| compound | symmetry | functional | bulk modulus [GPa] |
|---|---|---|---|
| magnesium hafnium oxide (MgHfO3) | Cmce | MACE-MPA-0 (machine-learned potential) | 120 |